## In3GaSb4 (space group P4/mmm)
MS-B86bl results
remark: doubtful
electronic DOS in a window of about ±0.2 eV centered on the Fermi energy: 0.598 states/eV per atom

## Cd5HgS3Te3 (space group Cm, no. 8)
DFT (PBEsol) results
E_f: -0.4 eV per atom

## AgZn5 (space group Cmmm), -2.4% biaxial strain in the (001) plane
PET-OMat-S (machine-learned potential) results
V/N: 15 Å3/atom

## Mo2InGaO8 (space group Imm2, no. 44), at p = 5 GPa
WC results
electronic DOS in a window of about ±0.4 eV centered on the Fermi energy: 0.367 states/eV per atom
near-EF spin polarization: 36.11 %
largest atomic spin magnetic moment: 0.988 Bohr magnetons

## Ba2CaAu (space group Pmmn, no. 59), (100)-plane biaxial strain: -0.8%
DFT-LDA results
electronic DOS in a window of about ±0.2 eV centered on the Fermi energy: 1.157 states/eV per atom

## Pb6GeSi5 (space group P3m1, no. 156)
PET-MAD-S 1.6 (machine-learned potential) results
V/N: 30 Å3/atom

## CoNi3Si8 (space group Cmmm, no. 65), (010)-plane biaxial strain: +2.25%
GFN1-xTB (tight binding) results
energy relative to the unstrained structure: 2.951 meV per atom
half-trace of the in-plane stress tensor (compression negative): 1.331 GPa

## Au2SnBi (space group Cm, no. 8)
rMS-RPBEl results
remark: doubtful
electronic DOS in a window of about ±0.4 eV centered on the Fermi energy: 0.381 states/eV per atom

## Zn3Cd3Se5Te (space group C2/m, no. 12)
DFT-LDA results
computed bandgap energy: 0.0 eV

## CoNi5S8 (space group F-43m, no. 216)
LAK results
computed bandgap energy: 0.0 eV

## In2PSb (space group P3m1, no. 156)
r2SCAN meta-GGA results
compression modulus: 52 GPa

## ZrTiPd2Si4 (space group Pm, no. 6), (001)-plane biaxial strain: -0.75%
r2SCAN+rVV10 results
electronic DOS in a window of about ±0.2 eV centered on the Fermi energy: 0.388 states/eV per atom

## MgHfPtZn (space group P4_2/mmc, no. 131)
r2SCAN meta-GGA results
remark: doubtful
energy relative to the F-43m ordering: 32.58 meV per atom

## Nb2Cr3N5 (space group P-6m2)
SCAN results
electronic DOS in a window of about ±0.2 eV centered on the Fermi energy: 0.707 states/eV per atom

## V3WCN2 (space group Imm2, no. 44)
BEEF-vdW results
remark: doubtful: it includes the strain energy of another functional's geometry
E_f: -0.6 eV per atom

## YNi4B (space group P6/mmm, no. 191), at p = 5 GPa
r2SCAN+rVV10 results
electronic DOS in a window of about ±0.4 eV centered on the Fermi energy: 0.539 states/eV per atom

## InGe2Te3 (space group Immm, no. 71), (001)-plane biaxial strain: +3%
HSE06 hybrid DFT results
electronic DOS in a window of about ±0.2 eV centered on the Fermi energy: 0.356 states/eV per atom

## MgCdO2 (space group P4/mmm, no. 123)
vdW-DF2 results
VRH shear modulus G: 61.29 GPa
Young's modulus (Voigt–Reuss–Hill average): 158.0 GPa
C11: 218.5 GPa
C12: 64.59 GPa
C13: 92.63 GPa

## Ga4SiC4 (space group P6_3mc, no. 186), (0001)-plane biaxial strain: -0.75%
DFT (PBEsol) results
computed direct gap Eg,dir: 1.802 eV

## Mn6GaGe (space group P4/mmm, no. 123)
r2SCAN meta-GGA results
V/N: 13 Å3/atom

## CdTa2Mo (space group P4/mmm, no. 123)
LAK results
V/N: 19 Å3/atom

## Sc2Nb2O7 (space group Fd-3m, no. 227)
MACE-MPA-0 (machine-learned potential) results
compression modulus: 192 GPa

## H8Zn3P2O12 (space group P2_1/c, no. 14)
r2SCAN meta-GGA results
computed direct gap Eg,dir: 4.939 eV

## Nb6MnTl (space group Pm-3, no. 200)
DFT (PBEsol) results
remark: without LO-TO splitting
maximum zone-center phonon frequency (no LO-TO splitting): 280 1/cm